First-principles data

otherwise hydrogen-terminated Si(110) surface, band of the bend of SiH bonded to three Si (4 modes per cell) at the reacting site before the step SiH3Cl(g) → SiH3* + Cl* (at two bonded surface atoms (bare Si and bare Si)), 1.3 nm² cell by r²SCAN+rVV10 -> harmonic wavenumber of the band's lowest mode 605 cm-1, harmonic wavenumber of the band's highest mode 642 cm-1